Computed values

According to PBEsol, orthorhombic In₄BSb₅ in Imm2 has a vt (polycrystal) of 2.028 km/s and a θD^el of 215.3 K. According to AM05, tetragonal RuAl (ruthenium aluminide) in P4₂/mmc has a density of states N(E) averaged over approximately EF ± 0.2 eV of 1.078 states/eV per atom. According to PBEsol, RuCuP in F-43m has an elastic tensor component C44 of 68.90 GPa, a ν_VRH of 0.355, a longitudinal wave velocity of the polycrystalline aggregate of 6.107 km/s, a vt (polycrystal) of 2.892 km/s and a θD^el of 409.9 K. At the HSE06 level, cubic TiRuTe in F4̄3m shows an average volume per atom of 18.5 Å3/atom. According to BEEF-vdW, tetragonal Cs₂GeCl₅I in I4mm has a hole effective mass (harmonic mean over directions) of 1.391 m_e, an isotropic shear modulus μ (Hill approximation) of 4.94 GPa, a Young's modulus (Voigt–Reuss–Hill average) of 12.69 GPa, an elastic tensor component C11 of 17.98 GPa and an elastic tensor component C12 of 5.62 GPa. According to SevenNet-0 (machine-learned potential), tetragonal Ca₂AlBiO₆ in I4/m (remark: without LO-TO splitting) has a highest phonon wavenumber at q = 0 (without LO–TO splitting) of 667 1/cm. At the r²SCAN level, wurtzite beryllium oxide (at 4 GPa) shows a volumetric change of -1.737 %. At the HSE06 level, rhombohedral PbHgZn₂S₄ in R3m (remark: without LO-TO splitting) shows a highest phonon wavenumber at q = 0 (without LO–TO splitting) of 323 1/cm.